Simulation summary

TiSi2 (Fddd, no. 70), cleavage along the (111) plane, C54 structure, axes b < a < c, cut between atomic planes 0.93 Å apart, with Si outermost on both sides
functional: RPBE on rescaled r²SCAN geometries
remark: not checked against measurements; may be of another magnetic state
unrelaxed work of separation (both surfaces combined): 3.83 J m⁻²
rigid-block cohesive strength estimated at the separation of maximum traction in r2SCAN: 26.5 GPa

TiC (Fm-3m, no. 225), cleavage along the (211) plane, a cut that shares one atomic plane's atoms between the two sides, with C outermost on one side and Ti on the other
functional: r²SCAN+rVV10 on r²SCAN geometries
remark: not checked against measurements; r2SCAN probably overstates the clean faces' magnetism; this cut was chosen for its relaxed work, and a flat one may break fewer bonds
unrelaxed work of separation (both surfaces combined): 10.87 J m⁻²
rigid-block cohesive strength estimated at the separation of maximum traction in r2SCAN: 65.4 GPa

Mo2C (Pbcn, no. 60), cleavage along the (100) plane, ζ-Fe2N-type structure, axes a < c < b, a cut that shares one atomic plane's atoms between the two sides, with C outermost on both sides
functional: r²SCAN+rVV10 on r²SCAN geometries
remark: not checked against measurements; this cut was chosen for its relaxed work, and a flat one may break fewer bonds
unrelaxed work of separation (both surfaces combined): 7.82 J m⁻²
rigid-block cohesive strength estimated at the separation of maximum traction in r2SCAN: 51.2 GPa